According to PBEsol+SOC, VCo2Ga in Fm-3m has a density of states within about 0.2 eV of the Fermi energy of 0.508 states/eV per atom, a maximum local spin moment of 0.893 μB and a largest absolute orbital contribution to an atom's magnetic moment of 0.021 μB.